Computed values

Compound	Space group	Case	Theory	Result
ilmenite CdSnO₃	-	-	DFT-PBEsol	mean atomic volume 13.0 Å^3/atom
BaAlGaSe₄	Ama2, no. 40	-	DFT-PBEsol	mean atomic volume 28.0 Å^3/atom
ScRh₂NiB	P4/mmm, no. 123	+3% (110) biaxial strain	hybrid DFT (HSE06)	mean atomic volume 13.4 Å^3/atom
wurtzite BP	P6₃mc, no. 186	+2% [11-20] uniaxial strain	DFT (r2SCAN)	energy difference ΔE with respect to the unstrained lattice 5.770 meV per atom; uniaxial stress σ (positive in tension) 7.981 GPa